## La₅AuS₈ [I4̄]
PET-OMat-S+D3(BJ) (machine-learned potential) results
frequency of the lowest Γ-point optical mode (negative values denote imaginary frequencies): -43.22 cm-1